First-principles data

vdW-DF3-opt1 gives Ca6ZrSe8 [Fm-3m, no. 225] (under an applied pressure of 4 GPa) a V/N of 24.5 Å³ per atom.
OFR2 gives Sc2SnSb [R-3m] a DOS near EF (about ±0.2 eV) of 0.431 states/eV per atom and an average vF of 5.474 10⁵ m/s.
rev-vdW-DF2 predicts that SnSTe [C2/m, no. 12] (remark: without LO-TO splitting) has a highest phonon wavenumber at q = 0 (without LO–TO splitting) of 262 1/cm.
PBEsol predicts that YRhAuCd [Pmmm, no. 47] has a Poisson's ratio from the Hill-averaged bulk and shear moduli of 0.406, a polycrystalline longitudinal sound velocity of 3.684 km s⁻¹, a polycrystalline shear wave velocity of 1.465 km s⁻¹ and a Debye temperature (elastic) of 186.0 K.
r2SCAN gives purple plague (AuAl2) (ε_biax = -1.5% in the (111) plane, all other strains zero) a DOS near EF (about ±0.2 eV) of 0.289 states/eV per atom, an average vF of 11.17 10⁵ m/s, an E_strained − E_unstrained of 7.050 meV/atom and a mean in-plane stress σ∥ (positive = tensile) of -4.348 GPa.
PBEsol predicts that SrAgIn [Imm2, no. 44] (-0.75% equibiaxial strain in (001)) has a V/N of 26.3 Å³ per atom.
HSE06 predicts that WRu2Cu [P4/mmm, no. 123] (remark: doubtful: it includes the strain energy of another functional's geometry) has a formation enthalpy of 0.30 eV per atom.
LDA predicts that Na2InYIBr5 [P1] has a V/N of 31.6 Å³ per atom.